Simulation summary

DFT-PBEsol run on Zr diffusion along the coincidence interface of Cu(111) with Ti(0001), matched at 4:3 surface cells, rotated by 30°, Ti strained by -0.6% and -0.6% (remark: the same calculation in r2SCAN missed its lab check; an idealized interface; may depend on the cell's width) finished: Em of the Zr–vacancy complex on Cu sites, ∥ [-101] = 0.86 eV, Em of the Zr–vacancy complex on Cu sites, ∥ [1-21] = 0.86 eV, diffusion barrier of the Zr interstitial or interstitialcy along [-101] = 1.73 eV, diffusion barrier of the Zr interstitial or interstitialcy along [1-21] = 1.73 eV